| formula | space group | system | theory | remark | result |
|---|---|---|---|---|---|
| SnGeSi6 | I-4 | +2.4% biaxial strain in the (100) plane | TASK | - | computed band-gap energy 0.64 eV |
| zinc copper selenide Zn3CuSe4 | P-43m, cubic | - | DFT-r2SCAN | - | volume 22.0 Å³/atom |
| CTe2 | Pnma, orthorhombic | - | PET-MAD-S 1.6+D3(BJ) (machine-learned potential) | - | volume 33.5 Å³/atom |
| Re | P6_3/mmc, hexagonal | - | MS0 | - | N(E) within ~0.2 eV of E_F 0.678 states/eV per atom; mean Fermi velocity ⟨v_F⟩ 5.551 10⁵ m/s |
| PbCl2F | I4/mmm, tetragonal | - | PET-MAD-S 1.6 (machine-learned potential) | - | volume 32.8 Å³/atom |
| molybdenum iron boride MoFe2B4 | Immm, orthorhombic | -2% equibiaxial strain in (001) | DFT-r2SCAN | - | maximum distance from Mo to its first-shell neighbors 2.448 angstrom; perpendicular strain ε_⊥ along the (001) normal 1.206 % |
| InYPd5AsP | P4mm | - | DFT-r2SCAN | - | N(E) within ~0.2 eV of E_F 0.395 states/eV per atom |
| Ge2H6O2Se | Cmcm, orthorhombic | - | HSE06+BSE | - | lowest direct exciton binding energy 1.131 eV; optical gap (lowest bright exciton) 2.752 eV; RI at 589 nm (incl. excitons) 2.109 |
| MgCdHg2Se4 | I-42m | +3% biaxial strain in the (110) plane | DFT-HSE06 | - | volume 29.5 Å³/atom |
| Sr3Mg3In2Ga | P-62m | on the lattice of Ca3Mg3In2Ga | DFT-r2SCAN | doubtful | N(E) within ~0.2 eV of E_F 0.558 states/eV per atom |
| Ag2AlBSe4 | I-4, tetragonal | - | SevenNet-l3i5 (machine-learned potential) | - | lowest Γ-point phonon frequency excluding acoustic modes (imaginary reported as negative) 30.81 1/cm |
| MgCoSn2 intermetallic | Cmcm, orthorhombic | - | DFT (LDA) | - | volume 18.5 Å³/atom |
| BiSe2 | C2/m | - | GLLB-SC | - | direction-averaged hole mass m_h (harmonic mean) 0.276 m_0 |
| niobium manganese selenide Nb2MnSe4 | C2/m, monoclinic | opposite spins on successive (110) layers | DFT-HSE06 | - | highest spin magnetic moment among all atomic sites 4.312 μB |
| Al5Sb3Te3 | Pmm2, orthorhombic | - | DFT-r2SCAN | - | volume 31.1 Å³/atom |
| Cd3Zn3Se5Te | P3m1 | +1.6% biaxial strain in the (0001) plane | DFT-PBEsol | - | strain energy E_s 3.461 meV per atom; average in-plane stress (tensile positive) 1.460 GPa |